Computed values

| compound | space group | system | method | remark | result |
|---|---|---|---|---|---|
| Sr2Fe2OSe2F2 | I4/mmm | (101) surface, ending in half a plane of Fe over Se, from the bulk band edges | DFT-r2SCAN | - | E_vac − E_CBM 3.49 eV |
| BaRuGe | P4/nmm | - | DFT-HSE06 | - | theoretical band gap of the monolayer 0.29 eV |
| Ca3Al2As4 | C2/c | antisite Al on the As sublattice, Wyckoff site 8f, x = 0.11, y = 0.33, z = 0.48, optimal growth conditions for forming this defect | r²SCAN with HSE06 band edges | further charges may be stable | ΔEf(q = +2) with the Fermi energy at the VBM 2.02 eV; ΔEf(q = +1) with the Fermi energy at the VBM 2.06 eV; ΔEf(q = 0) with the Fermi energy at the VBM 2.53 eV; ΔEf(q = -1) with the Fermi energy at the VBM 2.99 eV; ΔEf(q = -2) with the Fermi energy at the VBM 4.16 eV |
| Ag2SiS3 | Cc | (010) surface, ending in S over SiS, from the bulk band edges | DFT-HSE06 | - | E_vac − E_CBM 3.72 eV |
| TaTe4I | P-1 | self-localized electron | r²SCAN+rVV10 | no self-trapped carrier was found | stabilisation energy of the self-trapped state 0.00 eV |
| monoclinic HfO2 | P2_1/c | substitutional Al impurity at the Hf site | DFT-r2SCAN | - | acceptor ionization energy (0/-1) 0.19 eV |
| Ca3Cu2O5 | Immm | (011) surface, ending in half a plane of O over Cu, O and Ca | DFT-r2SCAN | - | outward displacement of the outermost O atoms relative to the slab centre 0.14 Å |
| Cu2MgSnTe4 | I-4 | Cu-site vacancy, 2c (0, 0.5, 0.25) | DD-RSH-CAM | - | acceptor ionization energy (0/-1) 0.05 eV; transition level ε(0/-1) measured down from the CBM 0.85 eV |
| ordered Ge0.4375Si0.5625 (1-20) surface | P1 | Ge4Si4 termination above Ge3Si5, from the bulk band edges | DFT-r2SCAN | - | E_vac − E_CBM 4.16 eV |
| beta-Si3N4 | - | substitutional Ti impurity at the Si site | DFT-HSE06 | further charges may be stable | emission FWHM at 300 K for hole capture in charge state -1 0.68 eV |
| ZrFe2Zn20 (100) surface | Fd-3m | a half layer of Fe2Zn2 termination above Zn | DFT-r2SCAN | - | local moment on the iron atoms nearest the surface 2.96 Bohr magnetons |
| inverse Heusler Mn2RhGa | F-43m | (110) surface, ending in Mn2RhGa over Mn2RhGa | DFT-r2SCAN | - | vacuum work function 4.56 eV |